DFT results

## wurtzite GaN in P63mc, Ca on Ga's site next to Mn on Ga's site, charge 0, spin 3/2, about Cs symmetry, nucleus: Ga with 4 N at 1.94 to 2.03 Å, 3.15 Å from the atom with the most spin
r2SCAN on HSE06 geometries results
remark: the isotropic part lacks core polarization; in a test radical the isotropic part was over 25% off the all-electron value
A$_{iso}$(⁶⁹Ga): 18.7 MHz
Ga-69 dipolar hyperfine constant A$_{dip}$ (A∥ = A$_{iso}$ + 2A_dip): 1.01 MHz

## monoclinic gallia, complex formed by a Ga self-interstitial and a Mg-on-Ga substitution, charge +1, spin 1/2, on the Ga site with 6 O at a mean 2.00 Å, about C1 symmetry, nucleus: Ga with 4 O at 1.82 to 2.02 Å and 1 Ga at 2.48 Å, part of the defect, 2.48 Å from the atom with the most spin
DD-PBE0 on HSE06 geometries results
remark: this charge is never the stable one; the isotropic part lacks core polarization
A$_{iso}$(⁶⁹Ga): 753 MHz
Ga-69 dipolar hyperfine constant A$_{dip}$ (A∥ = A$_{iso}$ + 2A_dip): 48.2 MHz

## gallium(III) arsenide, Ta interstitial defect, charge +2, spin 3/2, about Td symmetry, nucleus: Ga with 4 As at 2.44 to 2.47 Å, 6.22 Å from the atom with the most spin, mean of 12 alike
PBEsol on HSE06 geometries results
remark: the isotropic part lacks core polarization
A$_{iso}$(⁶⁹Ga): 4.12 MHz
Ga-69 dipolar hyperfine constant A$_{dip}$ (A∥ = A$_{iso}$ + 2A_dip): 0.17 MHz